DFT results

bare α-Al2O3(0001), surface O atom (bonded to 3 Al, and to Zr of the adsorbate; 0.1 Å below the adsorbate-free surface's top heavy atom; one of 2 alike) beside intact adsorbed ZrCp(NMe2)3, coverage 0.73 per nm² by r2SCAN+rVV10 (remark: partly dissociated, with a bond stretched by over 18%; at best metastable, as a reacted form is lower) → shortest O–Al bond length 1.77 Å, d_max(O–Al) 1.93 Å, bond length between surface O and adsorbate Zr 2.72 Å